{"compound": "Ni4InSn2Sb", "space_group": "No. 139", "method": "DFT-r2SCAN", "lattice constant a [Å]": 5.203, "lattice constant c [Å]": 10.47, "density [g/cm³]": 8.302, "mean distance to the nearest neighbour [Å]": 2.598}
{"compound": "Na2PtS2", "space_group": "No. 71", "system": "[010] axis strained uniaxially by +1.6%", "method": "DFT-HSE06", "lattice constant a [Å]": 3.508, "lattice constant b [Å]": 6.818, "lattice constant c [Å]": 8.472, "density [g/cm³]": 5.002, "mean distance to the nearest neighbour [Å]": 2.606, "shortest distance from Pt to its first shell of neighbours [Å]": 2.349}